Simulation summary

Zr2MgAs2(101) slab (space group P4/mbm), 12.8 Å thick | SG4 (remark: doubtful: it includes the strain energy of another functional's geometry) | γ_surf: 1.72 J/m²
GaInSe3 (space group Cc) | SOGGA | calculated energy band gap: 0.85 eV
AuTa8(110) slab (space group I4/mmm), 13.6 Å thick | DFT-HSE06 | average DOS within approximately ±0.2 eV of the Fermi level: 0.783 states/eV per atom
Cu3SrGe2 (space group C2/m) | DFT-PBEsol | Debye temperature (elastic): 299.3 K
ScLa4Mg3 (space group P4/mmm) | DFT-HSE06 (remark: doubtful: it includes the strain energy of another functional's geometry) | formation enthalpy: -0.12 eV per atom
SbSeCl (space group P21/m), two-dimensional structure, layer count 1 | HSE06+D3(BJ) | calculated energy band gap: 1.81 eV
PbSiC2 (space group Amm2) | DFT (LDA) | average DOS within approximately ±0.4 eV of the Fermi level: 0.236 states/eV per atom
AgPdYMg (space group F-43m) | HSE03 | average DOS within approximately ±0.2 eV of the Fermi level: 0.594 states/eV per atom | average vF: 6.561 10⁵ m/s